Computed values

| Compound | Space group | Theory | Result |
|---|---|---|---|
| Rb2Co2O3 | Pnma | r²SCAN+U | density-of-states mass of conduction electrons 0.51 m₀; conduction-band effective DOS at 300 K 9e+18 per cm³; ΔE to next CB (same spin) 0.42 eV; spin splitting between the conduction band edges 0.18 eV; mh* 4.5 m₀; m*_DOS,h 5.5 m₀ |
| tetragonal Ag₅GaCl₈ (silver gallium chloride) | I-4, #82 | r²SCAN+rVV10 | density-of-states mass of conduction electrons 0.49 m₀; conduction-band effective DOS at 300 K 8.6e+18 per cm³; splitting between the lowest and second-lowest conduction bands 1.17 eV; mh* 2.2 m₀; m*_DOS,h 2.6 m₀; valence-band effective DOS at 300 K 1e+20 per cm³ |